Simulation summary

Na2YSn(PO4)3 in Cc was studied in HSE06, where its mean atomic volume equals 13.8 A^3/atom.